crystal & symmetry & functional & formation energy [eV/atom] \\
\hline
tetragonal Zr$_{5}$Se$_{4}$ & No. 87 & DFT-r2SCAN & -1.28 \\